r²SCAN+rVV10 gives the reaction Si-H* + SiH2I2 → Si-I* + SiH3I on H-capped silicon (100)-(2×1) surface, one H on each atom of the dimers (surface cell area 1.18 nm²) a d$_{TS}$(Si–I) of the bond formed in the reaction of 3.32 Å, a d$_{TS}$(Si–H) of the bond formed in the reaction of 1.57 Å, a Si–H separation at the saddle point for the bond that breaks of 1.74 Å, a Si–I separation at the saddle point for the bond that breaks of 2.94 Å, a lower limit of the transition-state imaginary frequency of 86 cm^-1 and a ZPE correction to the transition-state energy, relative to the separated reactants of -0.03 eV.

r²SCAN+rVV10 predicts that the etch step (*O)Si(CH3)3 + HI(g) → (*O)SiI(CH3)2 + CH4(g) (HI replacing CH3) on SiO$_{2}$(101) (α-cristobalite) with a trimethylsilyl (TMS) coverage of 2.4 nm⁻², bound through O, and an OH coverage of 2.4 nm⁻² (1.63 nm² supercell) has a Si-I separation at the saddle point (bond formed in the reaction) of 3.30 Å, a C-H separation at the saddle point (bond formed in the reaction) of 1.16 Å, an iodine-hydrogen distance in the transition-state geometry, for the bond that breaks of 2.42 Å, a silicon-carbon distance in the transition-state geometry, for the bond that breaks of 2.35 Å and a lower limit of the imaginary vibrational frequency at the transition state of 89 cm^-1.